compound & symmetry & system & expt. & functional & remark & enthalpy of formation [eV per atom] \\
\hline
trigonal Ge₄Si₅Sn₃ & P31m, #157 & - & - & optB88-vdW & doubtful: it includes the strain energy of another functional's geometry & 0.14 \\
Mg4Cr4P4BrCl3 & Imm2 & - & - & DFT-PBEsol & - & -0.34 \\
orthorhombic CGeSi₄ & Imm2, #44 & - & - & DFT-PBEsol & - & 0.26 \\
ilmenite-type MgGeO3 & R-3 & - & MgGeO3 (phase not stated): formation enthalpy -1208.3 kJ/mol (298 K) & SevenNet-0 (machine-learned potential) & - & -2.16 \\
orthorhombic CdNa₂Sb₂Sr & Pmc2₁, #26 & - & - & DFT-PBEsol & - & -0.62 \\
HgZnSe2 & P63mc & - & - & PET-MAD-S 1.6 (machine-learned potential) & - & -0.53 \\
rhombohedral AlIn₃O₆ & R3, #146 & - & - & DFT-PBE & - & -1.88 \\
rhombohedral GeSe & R3m & - & GeSe (Pnma): formation enthalpy -50.3 kJ/mol, or -0.261 eV/atom (298.15 K, fluorine combustion calorimetry) & MACE-MPA-0 (machine-learned potential) & doubtful: it includes the strain energy of another functional's geometry & -0.22 \\
triclinic Bi₄Ge₂PbSnTe₁₀ & P1, #1 & - & - & DFT-PBEsol & - & -0.16 \\
Al5GaN6 & P31m & - & - & SevenNet-l3i5 (machine-learned potential) & - & -1.30 \\
trigonal NbS₈Ta₃ & P3̄m1, #164 & freestanding sheet, 1L & - & r2SCAN+D3(BJ) & - & -1.17 \\
rhombohedral AlBiO₃ & R3c, #161 & - & - & DFT-PBE & - & -2.08 \\
rhombohedral Pd₄S₅Se₃ & R3, #146 & - & - & DFT-r2SCAN & doubtful: it includes the strain energy of another functional's geometry & -0.27 \\
monoclinic Hf₂O₃S₅Sn₂ & Cm, #8 & - & - & TPSS & doubtful: it includes the strain energy of another functional's geometry & -1.42 \\
monoclinic AlLaO₈Ta₂ & Cm, #8 & - & - & revPBE & doubtful: it includes the strain energy of another functional's geometry & -2.71 \\
monoclinic CoIrSi₂ & P2₁, #4 & - & - & DFT (LDA) & doubtful: it includes the strain energy of another functional's geometry & -0.63 \\
NbWSi4 & C2/m & - & - & DFT-PBEsol & - & -0.52 \\
Sc6InSnC2 & Fm-3m & - & - & PET-OMat-S (machine-learned potential) & - & -0.77 \\
monoclinic HfS₄Zr & C2/m, #12 & freestanding sheet, 1L & - & DFT (LDA) & - & -1.75 \\
monoclinic Hf₃Se₈Zr & P2/m, #10 & - & - & PET-OMAD-S+D3(BJ) (machine-learned potential) & - & -1.31 \\
IrPdSi2 & Pmn21 & - & - & DFT-r2SCAN & doubtful: it includes the strain energy of another functional's geometry & -0.66 \\
monoclinic GeMg₂N₄Si & Pc, #7 & - & - & PBE+D3 & doubtful: it includes the strain energy of another functional's geometry & -0.96 \\
FeB-type TiSi & Pnma & - & formation enthalpy -39.2 kcal/mol (298 K) & DFT (LDA) & - & -0.86 \\
orthorhombic Ag₂BaSe₄Ti & I222, #23 & - & - & DFT-PBEsol & - & -0.92 \\
monoclinic C₇Ge₃Si₂ & Cm, #8 & - & - & DFT-r2SCAN & - & 0.66 \\
monoclinic S₂Se₂SnTi & P2/m, #10 & - & - & DFT (LDA) & - & -0.86 \\
orthorhombic AlCuTi₂ & Pmmm, #47 & - & - & WC & doubtful: it includes the strain energy of another functional's geometry & -0.24 \\
monoclinic SSb₄Se₂Te₃ & Cm, #8 & - & - & r2SCAN+D4 & doubtful: it includes the strain energy of another functional's geometry & -0.22 \\
cubic silver(I) phosphate & P4̄3n, #218 & - & formation enthalpy -1005 kJ/mol, or -1.302 eV/atom (298 K) & MACE-MPA-0 (machine-learned potential) & - & -1.21 \\
monoclinic Al₂InN₆Sc₃ & Cm, #8 & - & - & SevenNet-0 (machine-learned potential) & - & -1.28 \\
BiNbTe4 & Pmn21 & - & - & PBE+D3(BJ) & - & -0.18 \\
orthorhombic GePt₂Si & Pmc2₁, #26 & - & - & DFT-r2SCAN & - & -0.57 \\